Simulation summary

Calculations on cubic AgLiMg2 (space group Fm-3m) with r²SCAN yield a mean Li Bader volume of 3.9 Å3, a mean Mg Bader volume of 9.1 Å3 and a mean Ag Bader volume of 51.2 Å3.